Calculations on MgBaPH in P63mc, hexagonal ((0001) biaxial strain, ε = -2%) with PET-OMAD-S+D3(BJ) (machine-learned potential) (remark: without LO-TO splitting) yield a highest phonon wavenumber at q = 0 (without LO–TO splitting) of 1211 1/cm.
With N12, we obtain for CdSiP2 in I-42d (+0.5% uniaxial strain along [100]) a calculated direct band gap of 1.508 eV. Measurements on unstrained CdSiP2 (chalcopyrite, I-42d) find a smallest direct gap of 2.65 eV (293 K, thermoreflectance).
With rVV10, we obtain for SnGe3S3Te in Pm a highest zone-center phonon frequency of the computed cell of 293.4 1/cm.
Calculations on intermetallic Nb5W in Cmmm, orthorhombic with r2SCAN-L yield a mean atomic volume of 17.7 A^3/atom.